reaction TiI2* + H* → TiI* + HI* on the N/Ti-terminated TiN(100) surface; harmonic transition-state theory on RPBE//rev-vdW-DF2 (remark: the saddle is mainly another motion than the bond's breaking); base-10 logarithm of the per-site forward rate constant in s⁻¹ at 200 °C and unit coverages: -12.3; base-10 logarithm of the per-site forward rate constant in s⁻¹ at 300 °C and unit coverages: -7.8; base-10 logarithm of the per-site forward rate constant in s⁻¹ at 400 °C and unit coverages: -4.6; log10 of the backward rate constant in site⁻¹ s⁻¹ at 300 °C and unit coverages: 11.3
the reaction cyclo[C(CH3)(NCH3)N(CH3)Si]* → SiN(C(CH3)(NCH3))(CH3)* on Ir(111); harmonic transition-state theory on rev-vdW-DF2 (remark: this method missed its lab check on barriers); base-10 logarithm of the forward reaction rate constant in s⁻¹ at 200 °C: 8.3; base-10 logarithm of the forward reaction rate constant in s⁻¹ at 300 °C: 9.0; base-10 logarithm of the forward reaction rate constant in s⁻¹ at 400 °C: 9.6; log10 of the reverse rate constant in s⁻¹ at 300 °C: 7.1
elementary step SiHCl* + * → SiCl* + H* on C54-TiSi2(111) with Si termination; harmonic transition-state theory on r2SCAN+rVV10//rev-vdW-DF2 (remark: the same calculation in rev-vdW-DF2 missed its lab check on barriers); base-10 logarithm of the forward reaction rate constant in s⁻¹ at 200 °C: 6.5; base-10 logarithm of the forward reaction rate constant in s⁻¹ at 300 °C: 7.6; base-10 logarithm of the forward reaction rate constant in s⁻¹ at 400 °C: 8.4; log10 of the backward rate constant in site⁻¹ s⁻¹ at 300 °C and unit coverages: 9.0
bond-breaking step that turns adsorbed CH2CH into adsorbed C2H2 plus hydrogen adatom on Al/Co-terminated CoAl(110); harmonic transition-state theory on rev-vdW-DF2 (remark: this method missed its lab check on barriers); base-10 logarithm of the forward reaction rate constant in s⁻¹ at 200 °C: 8.9; base-10 logarithm of the forward reaction rate constant in s⁻¹ at 300 °C: 9.7; base-10 logarithm of the forward reaction rate constant in s⁻¹ at 400 °C: 10.2; log10 of the backward rate constant in site⁻¹ s⁻¹ at 300 °C and unit coverages: 1.8
elementary step CH3C(CH2)N* + O* → CH3C(CH)N* + OH* on Mo(111); harmonic transition-state theory on rev-vdW-DF2 (remark: this method missed its lab check on barriers); base-10 logarithm of the per-site forward rate constant in s⁻¹ at 200 °C and unit coverages: 4.5; base-10 logarithm of the per-site forward rate constant in s⁻¹ at 300 °C and unit coverages: 6.0; base-10 logarithm of the per-site forward rate constant in s⁻¹ at 400 °C and unit coverages: 7.0; log10 of the backward rate constant in site⁻¹ s⁻¹ at 300 °C and unit coverages: 5.5
the reaction Ru(EtCp)(dmpd)* → Ru(dmpd)* + (EtCp)* on Ru(0001), dmpd: 2,4-dimethylpentadienyl; harmonic transition-state theory on r2SCAN+rVV10//rev-vdW-DF2 (remark: the same calculation in rev-vdW-DF2 missed its lab check on barriers; an adsorbed state has a lower form, perhaps behind a barrier; a lower path, on which other bonds change too, may exist; DFT didn't follow the whole path; the saddle is mainly another motion than the bond's breaking); base-10 logarithm of the forward reaction rate constant in s⁻¹ at 200 °C: 2.5; base-10 logarithm of the forward reaction rate constant in s⁻¹ at 300 °C: 4.2; base-10 logarithm of the forward reaction rate constant in s⁻¹ at 400 °C: 5.4
Al(C2H5)3F + RuF4 → Al(C2H5)2F + Ru(C2H5)F4 reaction with all species adsorbed on Al-terminated RuAl(100); harmonic transition-state theory on rev-vdW-DF2 (remark: this method missed its lab check on barriers; the barrier may be too low, as DFT didn't follow the whole path); base-10 logarithm of the per-site forward rate constant in s⁻¹ at 200 °C and unit coverages: 0.1; base-10 logarithm of the per-site forward rate constant in s⁻¹ at 300 °C and unit coverages: 2.3; base-10 logarithm of the per-site forward rate constant in s⁻¹ at 400 °C and unit coverages: 3.9; log10 of the backward rate constant in site⁻¹ s⁻¹ at 300 °C and unit coverages: 1.8
the reaction (CH3)3CNH2* → (CH3)3CNH* + H* on Si-terminated hexagonal MoSi2(10-11); harmonic transition-state theory on r2SCAN+rVV10//rev-vdW-DF2 (remark: the same calculation in rev-vdW-DF2 missed its lab check on barriers); base-10 logarithm of the forward reaction rate constant in s⁻¹ at 200 °C: 6.5; base-10 logarithm of the forward reaction rate constant in s⁻¹ at 300 °C: 7.6; base-10 logarithm of the forward reaction rate constant in s⁻¹ at 400 °C: 8.4; log10 of the backward rate constant in site⁻¹ s⁻¹ at 300 °C and unit coverages: 1.1; log10 γ at 300 °C, γ = reaction probability per gas-surface collision: 0.0
WOBr* → WO* + Br* on W(110); harmonic transition-state theory on RPBE//rev-vdW-DF2; base-10 logarithm of the forward reaction rate constant in s⁻¹ at 200 °C: 5.9; base-10 logarithm of the forward reaction rate constant in s⁻¹ at 300 °C: 7.0; base-10 logarithm of the forward reaction rate constant in s⁻¹ at 400 °C: 7.9; log10 of the backward rate constant in site⁻¹ s⁻¹ at 300 °C and unit coverages: 12.0
RuCl4* + SiCl3* → RuCl3* + SiCl4* on Ru/Si-terminated RuSi(110) (CsCl-type); harmonic transition-state theory on rev-vdW-DF2 (remark: this method missed its lab check on barriers; the barrier may be too low, as DFT didn't follow the whole path; only an estimate, as no saddle converged); base-10 logarithm of the per-site forward rate constant in s⁻¹ at 200 °C and unit coverages: -0.8; base-10 logarithm of the per-site forward rate constant in s⁻¹ at 300 °C and unit coverages: 1.6; base-10 logarithm of the per-site forward rate constant in s⁻¹ at 400 °C and unit coverages: 3.3; log10 of the backward rate constant in site⁻¹ s⁻¹ at 300 °C and unit coverages: 10.7
AlH(CH3)2 + TiBr4 → AlH(CH3)2Br + TiBr3 reaction with all species adsorbed on Al-terminated Al3Ti(110); harmonic transition-state theory on optB88-vdW//rev-vdW-DF2 (remark: the same calculation in rev-vdW-DF2 missed its lab check on barriers; the program warned about an electronic state); base-10 logarithm of the per-site forward rate constant in s⁻¹ at 200 °C and unit coverages: 10.4; base-10 logarithm of the per-site forward rate constant in s⁻¹ at 300 °C and unit coverages: 10.9; base-10 logarithm of the per-site forward rate constant in s⁻¹ at 400 °C and unit coverages: 11.2; log10 of the backward rate constant in site⁻¹ s⁻¹ at 300 °C and unit coverages: 11.5
the reaction PH* → H* + P* on Si-terminated PtSi(011) (axes b < a < c); harmonic transition-state theory on r2SCAN+rVV10//rev-vdW-DF2 (remark: the same calculation in rev-vdW-DF2 missed its lab check on barriers); base-10 logarithm of the forward reaction rate constant in s⁻¹ at 200 °C: 7.1; base-10 logarithm of the forward reaction rate constant in s⁻¹ at 300 °C: 8.1; base-10 logarithm of the forward reaction rate constant in s⁻¹ at 400 °C: 8.8; log10 of the backward rate constant in site⁻¹ s⁻¹ at 300 °C and unit coverages: 5.7
elementary step CH3C(N)CHO* + O* → CH3C(N)CO* + OH* on Cu(111); harmonic transition-state theory on rev-vdW-DF2 (remark: this method missed its lab check on barriers); base-10 logarithm of the per-site forward rate constant in s⁻¹ at 200 °C and unit coverages: 3.6; base-10 logarithm of the per-site forward rate constant in s⁻¹ at 300 °C and unit coverages: 5.5; base-10 logarithm of the per-site forward rate constant in s⁻¹ at 400 °C and unit coverages: 6.8; log10 of the backward rate constant in site⁻¹ s⁻¹ at 300 °C and unit coverages: 5.1
the reaction Sc(acac)* → Sc(CH3C(O)CHC(CH2)O)* + H* on Sc/Si-terminated ScSi(010) (axes c < a < b), acac: acetylacetonate; harmonic transition-state theory on RPBE//rev-vdW-DF2 (remark: the program warned about an electronic state; the barrier may be too low, as DFT didn't follow the whole path); base-10 logarithm of the forward reaction rate constant in s⁻¹ at 200 °C: 3.5; base-10 logarithm of the forward reaction rate constant in s⁻¹ at 300 °C: 5.1; base-10 logarithm of the forward reaction rate constant in s⁻¹ at 400 °C: 6.2; log10 of the backward rate constant in site⁻¹ s⁻¹ at 300 °C and unit coverages: 11.3
elementary step Co(PF3)3* + * → Co(PF3)2* + PF3* on Si-terminated CoSi2(111); harmonic transition-state theory on rev-vdW-DF2 (remark: this method missed its lab check on barriers; no saddle, as the path falls straight to the products); base-10 logarithm of the forward reaction rate constant in s⁻¹ at 200 °C: 9.6; base-10 logarithm of the forward reaction rate constant in s⁻¹ at 300 °C: 10.1; base-10 logarithm of the forward reaction rate constant in s⁻¹ at 400 °C: 10.4; log10 of the backward rate constant in site⁻¹ s⁻¹ at 300 °C and unit coverages: 1.0
reaction 2 NH* → NH2* + N* on Hf/N-terminated HfN(100); harmonic transition-state theory on RPBE//rev-vdW-DF2 (remark: the program warned about an electronic state; a lower minimum lies just before the saddle); base-10 logarithm of the per-site forward rate constant in s⁻¹ at 200 °C and unit coverages: 0.9; base-10 logarithm of the per-site forward rate constant in s⁻¹ at 300 °C and unit coverages: 2.7; base-10 logarithm of the per-site forward rate constant in s⁻¹ at 400 °C and unit coverages: 4.1
reaction SiHCH3* → SiCH3* + H* on Si-terminated ZrSi2(021) (axes c < a < b); harmonic transition-state theory on RPBE//rev-vdW-DF2; base-10 logarithm of the forward reaction rate constant in s⁻¹ at 200 °C: 11.0; base-10 logarithm of the forward reaction rate constant in s⁻¹ at 300 °C: 11.4; base-10 logarithm of the forward reaction rate constant in s⁻¹ at 400 °C: 11.7; log10 of the backward rate constant in site⁻¹ s⁻¹ at 300 °C and unit coverages: 6.9
elementary step CCHCHC* + O* → CCHCC* + OH* on Rh(211); harmonic transition-state theory on optB88-vdW//rev-vdW-DF2 (remark: the same calculation in rev-vdW-DF2 missed its lab check on barriers; the barrier may be too low, as DFT didn't follow the whole path); base-10 logarithm of the per-site forward rate constant in s⁻¹ at 200 °C and unit coverages: -2.7; base-10 logarithm of the per-site forward rate constant in s⁻¹ at 300 °C and unit coverages: 0.1; base-10 logarithm of the per-site forward rate constant in s⁻¹ at 400 °C and unit coverages: 2.1; log10 of the backward rate constant in site⁻¹ s⁻¹ at 300 °C and unit coverages: 3.8
HCl* + O* → OH* + Cl* step on the Al-terminated (110) facet of Al3Ta; harmonic transition-state theory on RPBE//rev-vdW-DF2 (remark: no saddle, as the path falls straight to the products); base-10 logarithm of the per-site forward rate constant in s⁻¹ at 200 °C and unit coverages: 12.2; base-10 logarithm of the per-site forward rate constant in s⁻¹ at 300 °C and unit coverages: 12.0; base-10 logarithm of the per-site forward rate constant in s⁻¹ at 400 °C and unit coverages: 11.9; log10 of the backward rate constant in site⁻¹ s⁻¹ at 300 °C and unit coverages: 2.6
Mo(NH2)Br4* → Mo(HBr)(NH)Br3* on the Mo/N-terminated β-Mo2N(001) surface; harmonic transition-state theory on RPBE//rev-vdW-DF2; base-10 logarithm of the forward reaction rate constant in s⁻¹ at 200 °C: -3.0; base-10 logarithm of the forward reaction rate constant in s⁻¹ at 300 °C: -0.1; base-10 logarithm of the forward reaction rate constant in s⁻¹ at 400 °C: 2.0; log10 of the reverse rate constant in s⁻¹ at 300 °C: 10.0
the reaction CHNH2* → NH2* + CH* on Al-terminated γ-TiAl(110); harmonic transition-state theory on optB88-vdW//rev-vdW-DF2 (remark: the same calculation in rev-vdW-DF2 missed its lab check on barriers); base-10 logarithm of the forward reaction rate constant in s⁻¹ at 200 °C: 9.1; base-10 logarithm of the forward reaction rate constant in s⁻¹ at 300 °C: 9.8; base-10 logarithm of the forward reaction rate constant in s⁻¹ at 400 °C: 10.4; log10 of the backward rate constant in site⁻¹ s⁻¹ at 300 °C and unit coverages: -3.8
elementary step CH3CH* + O* → CH2CH* + OH* on Pt(111); harmonic transition-state theory on r2SCAN+rVV10//rev-vdW-DF2 (remark: the same calculation in rev-vdW-DF2 missed its lab check on barriers); base-10 logarithm of the per-site forward rate constant in s⁻¹ at 200 °C and unit coverages: 1.8; base-10 logarithm of the per-site forward rate constant in s⁻¹ at 300 °C and unit coverages: 3.8; base-10 logarithm of the per-site forward rate constant in s⁻¹ at 400 °C and unit coverages: 5.1; log10 of the backward rate constant in site⁻¹ s⁻¹ at 300 °C and unit coverages: 2.2
reaction Cu(acac)2* → Cu(CH3C(O)CHC(CH2)O)(acac)* + H* on Al-terminated θ-CuAl2(001) precovered with 5.5 C2H5 per nm², 1.83 nm² cell, acac: acetylacetonate; harmonic transition-state theory on optB88-vdW//rev-vdW-DF2 (remark: the same calculation in rev-vdW-DF2 missed its lab check on clean surfaces' barriers; the surface itself rearranges; it may split as it lands; the layer rearranges into a higher form than its reference, and a lower one may exist; may be too fast, as any rise to the separated fragments isn't counted); base-10 logarithm of the forward reaction rate constant in s⁻¹ at 200 °C: -1.1; base-10 logarithm of the forward reaction rate constant in s⁻¹ at 300 °C: 0.6; base-10 logarithm of the forward reaction rate constant in s⁻¹ at 400 °C: 1.8
bond scission in cyclo[CH(SiH2)CHCHCHCH]* giving (Cp)* and SiH2* on the Si-terminated (210) facet of TiSi (cell edges b < c < a); harmonic transition-state theory on optB88-vdW//rev-vdW-DF2 (remark: the same calculation in rev-vdW-DF2 missed its lab check on barriers; the saddle is mainly another motion than the bond's breaking); base-10 logarithm of the forward reaction rate constant in s⁻¹ at 200 °C: 7.8; base-10 logarithm of the forward reaction rate constant in s⁻¹ at 300 °C: 8.6; base-10 logarithm of the forward reaction rate constant in s⁻¹ at 400 °C: 9.3; log10 of the backward rate constant in site⁻¹ s⁻¹ at 300 °C and unit coverages: 4.1